Simulation summary

When the Zn<sub>Sn</sub>–F<sub>O</sub> pair in rutile SnO<sub>2</sub> (charge 0, spin 1/2, about Cs symmetry, nucleus: Sn with 6 O at 2.01 to 2.14 Å, 2.14 Å from the atom with the most spin) is calculated with DFT-HSE06 (remark: the isotropic part lacks core polarization), the smallest-magnitude principal value of the ¹¹⁹Sn hyperfine tensor is 137 MHz, the ¹¹⁹Sn hyperfine A-tensor eigenvalue with the second-largest absolute value is 140 MHz and the principal ¹¹⁹Sn hyperfine coupling constant of largest magnitude is 155 MHz.
When the Ta<sub>Hf</sub>–Sn<sub>Hf</sub> pair in monoclinic HfO<sub>2</sub> (charge 0, spin 1/2, about C1 symmetry, nucleus: Sn with 7 O at 2.05 to 2.44 Å, part of the defect and with the most spin) is calculated with DFT-HSE06 (remark: this charge is never the stable one; the isotropic part lacks core polarization), the smallest-magnitude principal value of the ¹¹⁹Sn hyperfine tensor is -24114 MHz, the ¹¹⁹Sn hyperfine A-tensor eigenvalue with the second-largest absolute value is -24126 MHz and the principal ¹¹⁹Sn hyperfine coupling constant of largest magnitude is -24300 MHz.